{"compound": "Ag2CdO4", "space_group": "I41/amd", "system": "neutral Ag vacancy, 28-atom cell", "method": "DFT-PBE", "average outward displacement of the defect's nearest neighbors [Å]": 0.085, "max. displacement of host atoms [Å]": 0.201}
{"compound": "ZrTiO4", "space_group": "Pmc2_1", "system": "neutral Ti-on-Zr antisite defect (TiZr), supercell of 24 atoms", "method": "DFT-PBEsol", "average outward displacement of the defect's nearest neighbors [Å]": -0.124, "max. displacement of host atoms [Å]": 0.351}
{"compound": "Li2Zn2PAs", "space_group": "R3m", "system": "neutral Li-site vacancy (VLi) (10-fold site), +1.2% biaxial strain in the (0001) plane (cubic {111}), 24-atom supercell", "method": "DFT-PBE", "average outward displacement of the defect's nearest neighbors [Å]": -0.051, "max. displacement of host atoms [Å]": 0.110}
{"compound": "Mo2S2SeTe", "space_group": "P3m1", "system": "neutral Mo-site vacancy (VMo) (site 4 of 4), supercell of 36 atoms", "method": "rVV10", "average outward displacement of the defect's nearest neighbors [Å]": 0.062, "max. displacement of host atoms [Å]": 0.220}
{"compound": "Zr3S2Se4", "space_group": "P-3m1", "system": "neutral Se-on-Zr antisite defect (SeZr) (next to 6 Se), supercell of 36 atoms", "method": "r2SCAN+D3(BJ)", "average outward displacement of the defect's nearest neighbors [Å]": -0.044, "max. displacement of host atoms [Å]": 0.044}
{"compound": "Ge3Si11", "space_group": "R3m", "system": "neutral Ge-site vacancy (VGe) (next to 3 Ge and 1 Si), supercell of 42 atoms", "method": "DFT-PBEsol", "average outward displacement of the defect's nearest neighbors [Å]": -0.536, "max. displacement of host atoms [Å]": 1.891}
{"compound": "InHF2", "space_group": "P4/mmm", "system": "neutral H-site vacancy (VH), supercell of 32 atoms", "method": "DFT-PBE", "average outward displacement of the defect's nearest neighbors [Å]": 0.205, "max. displacement of host atoms [Å]": 0.221}
{"compound": "Si5GeN8", "space_group": "Pm", "system": "neutral Si-site vacancy (VSi) (site 5 of 5), supercell of 28 atoms", "method": "DFT-PBE", "average outward displacement of the defect's nearest neighbors [Å]": 0.174, "max. displacement of host atoms [Å]": 0.236}